gaseous SnCl3(OMe)⁻, doublet, anion of: trichloro(methoxo)tin by ωB97X-D3(BJ) => Hirshfeld partial charge on tin 0.41 e, minimum Hirshfeld charge on a single Cl atom -0.36 e, most positive Hirshfeld charge on a single Cl atom -0.33 e, total Hirshfeld charge of the OCH₃ ligand -0.35 e, Sn Hirshfeld spin population 0.43, lowest Hirshfeld spin population on a single Cl atom 0.13
non-crystalline SiO₂ with 4.1 surface OH groups per square nanometer, reaction O-H* + Hf(NMe2)4 → O-Hf(NMe2)3* + HNMe2 (Hf(NMe2)4 = tetrakis(dimethylamido)hafnium) at a full inhibitor layer of HCOOH (bound by HCOOH + OH* → CHO2* + H2O; 4.1 per nm²), less one molecule per cell,, slab cell with a surface area of 1.45 nm² by rev-vdW-DF2//r²SCAN+rVV10 (remark: not checked against measurements; one patch of a glass that a learned potential made; the slab has a lower form) => reaction energy to the adsorbed products, relative to the separated reactants -1.79 eV, reaction energy to the fully separated products, referenced to the separated reactants -1.33 eV
wet-chemical Si-Si bond oxidation by aqueous peracetic acid in a SiH₂(OH)-SiH₂OH cluster representing silicon, 1 M etchant, +3 explicit H2O, multi-step oxidation by PBE0-D3(BJ)/SMD//B3LYP-D4 (remark: this method missed its lab check) => activation free energy at 25 °C (largest rise from the reactants or any earlier minimum) 60.7 kJ/mol, log10 of the Eyring rate constant per bond (s⁻¹) at 25 °C and 1 M etchant 2.2
clean Si(001)-2×1, strained by −3.0% in its plane, neutral C atom on Si's site, 2.22 nm² cell by rev-vdW-DF2//r²SCAN+rVV10 (remark: r2SCAN+rVV10 missed its lab check; includes a rearrangement of the surface) => segregation energy from the ninth atomic layer to the third atomic layer (under a dimer row) (negative if favourable) -0.64 eV
aqueous reaction H3PO4 + Al(OH)2(OAl(OH)2(H2O))(H2O) → P(O)(OH)2(OAl(OH)2(H2O)) + Al(OH)3(H2O), 1 mol dm⁻³ in pure water, undissociated forms, no explicit solvent by LC-ωPBE-D3(BJ)/SMD//B3LYP-D4 (remark: checked against only a few measurements) => ΔG of reaction (25 °C) 0.0 kJ/mol
gaseous CoH(CO)2⁺, doublet, cation of: dicarbonylhydridocobalt by ωB97X-D3(BJ) => Hirshfeld partial charge on cobalt 0.45 e, Hirshfeld partial charge on hydrogen 0.03 e, Hirshfeld fragment charge of each CO ligand 0.26 e, Co Hirshfeld spin population 1.11, H Hirshfeld spin population -0.08, Hirshfeld spin population on each CO ligand -0.02
α-arsenic telluride (space group #12), silicon on the tellurium site, Wyckoff position 4i, 3-fold coordinated by As at 2.82 Å on average, Δμ_i = 0 for all elements (elemental references) by r²SCAN+rVV10 with HSE06 band edges (remark: a lower state may be missing; not checked against measurements) => defect formation energy at mid-gap 1.29 eV, favored charge state for the Fermi level at the gap center -2 e
wurtzite aluminum nitride, nitrogen interstitial, charge -1, atom: N with 1 N at 1.51 Å and 4 Al at 1.75 to 2.03 Å, part of the defect by r²SCAN => ground-state Bader charge of N -1.64 e, Δq_Bader(N) relative to the pristine bulk 0.76 e
a-HfO₂/a-InGaZnO₄ interface system, interface no. 1 by r²SCAN (remark: one small model of the interface; the same calculation in HSE06 missed its lab check) => ΔE_V, E_V(a-InGaZnO₄) − E_V(a-HfO₂) -0.18 eV, CBO, CBM of a-HfO₂ minus CBM of a-InGaZnO₄ 3.11 eV
adsorbed F on the (2×1)-reconstructed Si(100) surface with each dimer atom capped by one H, coverage of 0.85 nm⁻² by r²SCAN+rVV10 (remark: a bond of the surface opens) => adsorbate-induced shift of the vacuum level 0.07 eV, unsigned net spin moment of the adsorbate by Hirshfeld population analysis 0.01 μB
cubic aluminum (space group #225), zirconium on the aluminum sublattice at the γ_us configuration for (111) slip by 1/6[112̄] by RPBE on r²SCAN geometries (remark: not checked against measurements) => segregation energy at the site closest to the fault plane (negative = bound) -0.153 eV
junction of (111)-oriented fcc rhodium with (001)-oriented C49-phase ZrSi₂, lower crystal first, 17:4 ratio of surface cells, max. strain 2.2%, 11° between close-packed directions of adjacent crystals by GGA-PBEsol (remark: the same calculation in r2SCAN missed its lab check; an idealized interface) => W_adh, ZrSi₂ on Rh 4.08 J/m^2
amorphous In-Ga-Zn oxide (In:Ga:Zn = 1:1:4), O atom (bonded to 2 In and 2 Zn; 3.92 Å from the defect) at an O vacancy holding one H (charge -1; as H on metal; the missing O was bonded to 1 In, 1 Ga and 2 Zn; nearest metals Zn at 1.6 Å, In at 1.6 Å, Zn at 2.1 Å, Zn at 2.4 Å and Ga at 2.9 Å) by r²SCAN (remark: not checked against measurements; a learned potential made the glass; it may ionize in a larger cell; metals trap two of the electrons, and in HSE06 such forms are almost never as stable as charge +1; without the cell's charged background, about 0.2 eV higher per unit of positive charge; with the core hole its sign may differ) => initial-state oxygen 1s core-electron binding energy minus its mean value in the film without defects -0.37 eV, change in the atom's initial-state O 1s binding energy on introducing the defect -0.01 eV
clean TiN (100) facet, reaction WF6 → WF5* + F*, slab cell with a surface area of 1.16 nm² by optB88-vdW//r²SCAN+rVV10 (remark: not checked against measurements; the path was followed in a higher electronic state) => reaction energy to the adsorbed products, relative to the separated reactants -4.39 eV
amorphous InGaZnO4 of low density (5.53 g/cm³), nearest metal to an H on metal at an O vacancy holding one H (charge +1) by HSE06 ΔSCF on r²SCAN geometries (remark: not checked against measurements; a learned potential made the glass; without the cell's charged background, about 0.2 eV higher per unit of positive charge; some sites aren't minima in HSE06; some sites include a lasting rearrangement of the glass) => avg. ΔBE(In 3d) (6 In sites, vs. mean In BE of the defect-free film) 0.26 eV, lowest In 3d chemical shift from the mean indium binding energy in the defect-free film (6 sites where the atom is indium) -0.11 eV, ΔBE(In 3d) relative to the In mean in the defect-free film (max of 6 In sites) 0.60 eV
a free-standing (100) film of 6 cation layers cut from body-centred tetragonal (P42/mnm) GaN, indexed on a 5.5 × 5.5 × 3.2 Å cell, 2×1 cell, with 2 HF taken up on each face per 35 Å² cell by r²SCAN on r²SCAN+rVV10 geometries (remark: not checked against measurements; sensitive to the arrangement of H) => magnitude of the vacuum-level offset between the two faces 0.00 eV
SiO₂ etching by aqueous OH⁻ plus N(CH₃)₄⁺ (cluster Si(OSiH₃)₂F-OSiH₃, Si-O bond broken), 3 extra explicit H2O, [preassociated etchant] = 1 M, associative mechanism by ωB97M-V/SMD//B3LYP-D4 (remark: this method missed its lab check) => free energy of the pre-reaction complex with respect to the isolated reactants at 25 °C 25.1 kJ/mol, Gibbs free energy of the first transition state (Si-O bond formation) relative to the separated reactants at 25 °C 41.8 kJ/mol, relative Gibbs energy of the intermediate adduct (25 °C, separated reactants taken as zero) -34.0 kJ/mol, Gibbs energy at 25 °C of the second transition state, where the silicon–oxygen bond breaks, referenced to infinitely separated reactants 12.5 kJ/mol, ΔG_PC relative to isolated reactants (T = 25 °C) -23.1 kJ/mol
formation of one gas-phase Zn₂Cl₄ molecule from 2 formula units of solid ZnCl₂, framework structure, space group Pna21, 4 formula units per primitive cell by rev-vdW-DF2 (remark: this method missed its lab check on differences between like compounds; probably too high, as the crystal has no thermal expansion or disorder) => solid-to-vapor entropy change at 1 bar and 298 K 216 J/(mol K)
unsupported (111) nanosheet comprising 5 cationic layers of orthorhombic Pca21-ZrO₂, P ∥ c, 3 NH₃(ads) per face, 46 Å² cell by LDA on r²SCAN+rVV10 geometries (remark: not checked against measurements) => polymorph energy of the bulk from which the slab was cut, measured from the monoclinic (P21/c) bulk 40.1 meV per cation
the reaction Rh(acac)(cod)* → Rh(acac)* + cod* on Rh(111) precovered with 10.2 Si per nm², 1.57 nm² cell, acac: acetylacetonate, cod: 1,5-cyclooctadiene by r²SCAN+rVV10//rev-vdW-DF2 (remark: the same calculation in rev-vdW-DF2 missed its lab check on clean surfaces' barriers; the barrier may be far too high, as the path may not begin at the reactant's lowest pose; the surface itself rearranges; only an estimate, as no saddle converged; the slab's lower magnetic state isn't used) => E_a,app (from the gas-phase reactant) -2.47 eV
tetragonal P42/nmc ZrO₂ with La substituting 6.25% of the cation sites and charge-compensating vacancies on 1.56% of the O sites, lattice-matched to the polar phase's (001) plane under -2% biaxial strain, own minimum-energy orientation, cation disorder from a single Zr₃₀La₂O₆₃ SQS by GGA-PBEsol (remark: not checked against measurements; the tetragonal cell is distorted, and is tetragonal only on average) => shortest edge length of the pseudo-cubic unit cell 4.975 Å, pseudocubic lattice parameter b_pc, with a_pc ≤ b_pc ≤ c_pc 5.179 Å, maximum pseudocubic lattice parameter 5.233 Å
Ru (space group P63/mmc), free-standing 1.22 nm thick (11-20) film, 9 atomic layers, 300 K, current along [1-100] by r²SCAN (remark: not checked against measurements; magnetic here, unlike the bulk, perhaps spuriously; functionals differ widely on its moments) => Sharvin conductance per unit width 11.9 G₀/nm, specific ballistic conductance G_b/A 0.755 ×10¹⁵ S/m², ratio of ballistic conductance per cross-sectional area to that of the bulk 0.537, σ/σ_bulk (same constant τ) 0.217, G↑/(G↑ + G↓) in the ballistic limit (↑ = majority spin) 50 %
monoclinic hafnium oxide, oxygen vacancy, O site surrounded by 4 Hf atoms averaging 2.20 Å away, m_tot(q = -1) = 1 μB, m_tot(q = -2) = 2 μB by HISS (remark: the spin is unsure; such barriers missed their lab check, and real ones can be far lower) => height of the crossing point above the initial-state minimum in the configuration coordinate diagram, electron capture at q = -1 0.12 eV
CH₃OH* fragmentation step giving CH₃* + OH* on a RhAl(110) slab with an Al/Rh mixed termination by harmonic transition-state theory on rev-vdW-DF2 (remark: this method missed its lab check on barriers) => log10 of the rate constant of the forward reaction in s⁻¹ at 200 °C -0.6, log10 of the rate constant of the forward reaction in s⁻¹ at 300 °C 1.9, log10 of the rate constant of the forward reaction in s⁻¹ at 400 °C 3.6, log10 k_b (s⁻¹ per site, unit coverages) at 300 °C -4.0, log10 of the reactive sticking probability at 300 °C -8.4